DFT results

Crystal	Case	Functional	Remark	Result
Ge(100)-(2×1) with H-Ge-Ge-H surface dimers (one H per dimer atom)	reaction Ru(tmm)(CO)3 → Ru(tmm)(CO)2* + CO (Ru(tmm)(CO)3 = tricarbonyl(trimethylenemethane)ruthenium), slab cell with a surface area of 1.28 nm²	rev-vdW-DF2//r2SCAN+rVV10	not checked against measurements	ΔEr for forming the adsorbed products from the non-interacting reactants 0.46 eV; energy of the separated products relative to the separated reactants 0.56 eV; by-product desorption energy 0.09 eV
O-terminated TiN(111) with 1 ML O on the sites of the next N layer and H on 1/3 of the O atoms	H2O adsorbed on a full inhibitor layer of trimethoxy(propyl)silane (bound by Si(nPr)(OMe)3 + H* → SiC5H13O2* + CH4O; 1.8 per nm²), slab cell with a surface area of 1.62 nm²	r2SCAN+rVV10	-	closest H···O contact, H of the molecule to O of the surface 1.95 Å; net molecular charge in the adsorbed state (Bader partitioning) -0.02 e